a 2-atom Ni cluster on the bare GaN(10-10) surface (lowest form found, unreacted with the surface) was studied in rev-vdW-DF2 (remark: the same calculation in r2SCAN+rVV10 missed its lab check; the program warned about an electronic state), where its Eb = (E_slab + n E_atom − E_cluster/slab)/n equals 3.50 eV.
Within rev-vdW-DF2, a 5-atom Ni cluster on monolayer 1T-HfS2 (lowest form found, unreacted with the surface) (remark: the same calculation in r2SCAN+rVV10 missed its lab check; rests on an intact structure that is metastable against reacting with the surface; the program warned about an electronic state) is found to have an Eb = (E_slab + n E_atom − E_cluster/slab)/n of 4.08 eV.
a cluster of 5 Mn atoms on the clean (100) surface of distorted cubic TaN (lowest form found, unreacted with the surface) was studied in PBEsol (remark: the same calculation in r2SCAN+rVV10 missed its lab check; a soft, vacancy-free slab, unlike the real crystal), where its Eb = (E_slab + n E_atom − E_cluster/slab)/n equals 3.40 eV.
Ni_3 on monolayer h-BN (lowest form found, unreacted with the surface) was studied in rev-vdW-DF2 (remark: the same calculation in r2SCAN+rVV10 missed its lab check; the program warned about an electronic state; a cluster changed between flat and heaped in this method), where its Eb = (E_slab + n E_atom − E_cluster/slab)/n equals 2.36 eV.
a cluster of 2 Nb atoms on a WSe2 monolayer (lowest form found, unreacted with the surface) was studied in rev-vdW-DF2 (remark: the same calculation in r2SCAN+rVV10 missed its lab check; the program warned about an electronic state), where its Eb = (E_slab + n E_atom − E_cluster/slab)/n equals 3.37 eV.
Within PBEsol, Pt5/Mo(110) (lowest form found, unreacted with the surface) (remark: the same calculation in r2SCAN+rVV10 missed its lab check; the program warned about an electronic state) is found to have an Eb = (E_slab + n E_atom − E_cluster/slab)/n of 7.11 eV.
a 5-atom Bi cluster on Si(100)-(2×1), with one H on each dimer atom (lowest form found, unreacted with the surface) was studied in rev-vdW-DF2 (remark: the same calculation in r2SCAN+rVV10 missed its lab check), where its Eb = (E_slab + n E_atom − E_cluster/slab)/n equals 2.24 eV.
a 6-atom tin cluster supported on bare β-Mo2N(001) (lowest form found, unreacted with the surface) was studied in PBEsol (remark: the same calculation in r2SCAN+rVV10 missed its lab check; the program warned about an electronic state), where its Eb = (E_slab + n E_atom − E_cluster/slab)/n equals 4.41 eV.
a 6-atom aluminum cluster supported on bare β-Si3N4(0001) (lowest form found, unreacted with the surface) was studied in HSE06+D3(BJ)//r²SCAN+rVV10 (remark: the same calculation in r2SCAN+rVV10 missed its lab check; the surface is metastable, as it has a lower form; the flat form isn't level), where its Eb = (E_slab + n E_atom − E_cluster/slab)/n equals 4.60 eV and its binding energy relative to separate adsorbed clusters of 4 and 2 atoms (positive if bound) equals 0.59 eV.
Ni5/MoS2 monolayer, freestanding, with 1 in 16 top S atoms vacant (lowest form found, unreacted with the surface) was studied in rev-vdW-DF2 (remark: the same calculation in r2SCAN+rVV10 missed its lab check; rests on an intact structure that is metastable against reacting with the surface; the program warned about an electronic state), where its Eb = (E_slab + n E_atom − E_cluster/slab)/n equals 3.79 eV.
Within rev-vdW-DF2, a 3-atom Pt cluster on bare AlN(10-10) (lowest form found, unreacted with the surface) (remark: the same calculation in r2SCAN+rVV10 missed its lab check; the program warned about an electronic state) is found to have an Eb = (E_slab + n E_atom − E_cluster/slab)/n of 4.68 eV.
Sn_4 cluster on the clean α-Al2O3(0001) surface (lowest form found, unreacted with the surface) was studied in rev-vdW-DF2 (remark: the same calculation in r2SCAN+rVV10 missed its lab check; the program warned about an electronic state; the flat form isn't level), where its Eb = (E_slab + n E_atom − E_cluster/slab)/n equals 2.94 eV.
Within HSE06+D3(BJ)//r²SCAN+rVV10, a 6-atom Cu cluster on bare InP(110) (lowest form found, unreacted with the surface) (remark: the same calculation in r2SCAN+rVV10 missed its lab check; may include a change of the surface itself; an atom lies within the surface; rests on an intact structure that is metastable against reacting with the surface; the program warned about an electronic state) is found to have an Eb = (E_slab + n E_atom − E_cluster/slab)/n of 2.85 eV and a binding energy relative to separate adsorbed clusters of 4 and 2 atoms (positive if bound) of -0.25 eV.
Within rev-vdW-DF2, a 3-atom Mn cluster on bare Ge(100), with buckled dimers (p(2×2)) (lowest form found, including any reaction with the surface) (remark: the same calculation in r2SCAN+rVV10 missed its lab check; may include a change of the surface itself; an atom lies within the surface; it reacts with the surface, and a lower structure may well be missing) is found to have an Eb = (E_slab + n E_atom − E_cluster/slab)/n of 2.99 eV.
Within HSE06+D3(BJ)//r²SCAN+rVV10, a 4-atom Ru cluster on bare monoclinic ZrO2(-111) (lowest form found, unreacted with the surface) (remark: the same calculation in r2SCAN+rVV10 missed its lab check; the program warned about an electronic state) is found to have an Eb = (E_slab + n E_atom − E_cluster/slab)/n of 3.49 eV and a binding energy relative to separate adsorbed clusters of 2 and 2 atoms (positive if bound) of 1.96 eV.
Mn_3/m-HfO2(-111) (clean surface) (lowest form found, unreacted with the surface) was studied in PBEsol (remark: the same calculation in r2SCAN+rVV10 missed its lab check), where its Eb = (E_slab + n E_atom − E_cluster/slab)/n equals 2.19 eV.
tin cluster (n = 3) on a graphene support (lowest form found, unreacted with the surface) was studied in PBEsol (remark: the same calculation in r2SCAN+rVV10 missed its lab check; the program warned about an electronic state), where its Eb = (E_slab + n E_atom − E_cluster/slab)/n equals 2.10 eV.
a 6-atom Pd cluster on bare TiN(100) (lowest form found, unreacted with the surface) was studied in r²SCAN+rVV10 (remark: this method missed its lab check; a larger cell may hold a lower, longer shape), where its Eb = (E_slab + n E_atom − E_cluster/slab)/n equals 3.58 eV, its binding energy relative to separate adsorbed clusters of 4 and 2 atoms (positive if bound) equals 1.25 eV and its binding energy relative to separate adsorbed clusters of 3 and 3 atoms (positive if bound) equals 1.60 eV.
a supported Pt_4 cluster on Ru(0001) with a quarter-monolayer (2×2) adlayer of hcp-site O (lowest form found, unreacted with the surface) was studied in PBEsol (remark: the same calculation in r2SCAN+rVV10 missed its lab check; a larger cell may hold a lower, longer shape; rests on an intact structure that is metastable against reacting with the surface; the program warned about an electronic state), where its Eb = (E_slab + n E_atom − E_cluster/slab)/n equals 5.52 eV.
a supported Mo_6 cluster on 1L PtSe2 (1T polytype) (lowest form found, unreacted with the surface) was studied in HSE06+D3(BJ)//r²SCAN+rVV10 (remark: the same calculation in r2SCAN+rVV10 missed its lab check; a larger cell may hold a lower, longer shape; rests on an intact structure that is metastable against reacting with the surface), where its Eb = (E_slab + n E_atom − E_cluster/slab)/n equals 3.43 eV and its binding energy relative to separate adsorbed clusters of 4 and 2 atoms (positive if bound) equals 3.47 eV.